Computed values

Task: estimate the r2SCAN+D4 result for the (111) surface of LaAsTe in Pnma.
Answer: surface energy 0.75 J/m²